monoclinic cadmium metavanadate (C2/m) by PBEsol+U (remark: doubtful) -> reciprocal of the direction-averaged inverse hole effective mass 3.772 m_0
SnZnTe₂, 2D sheet, +1.5% biaxial strain in its plane by GGA-PBE -> reciprocal of the direction-averaged inverse hole effective mass 0.814 m_0, ΔE vs. the undeformed cell 3.308 meV atom⁻¹, average in-plane stress (tensile positive) 0.854 N/m
orthorhombic Cu₃VSe₂S₂ (Cmm2), +2.4% biaxial strain in the (010) plane by GLLB-SC -> reciprocal of the direction-averaged inverse hole effective mass 0.673 m_0
trigonal Pb₂CdSe₃ (P3̄m1) by GGA-PBE -> reciprocal of the direction-averaged inverse hole effective mass 0.381 m_0, isotropic shear modulus μ (Hill approximation) 20.06 GPa, Young's modulus (Voigt–Reuss–Hill average) 53.21 GPa, elastic constant C11 75.35 GPa, elastic constant C12 39.44 GPa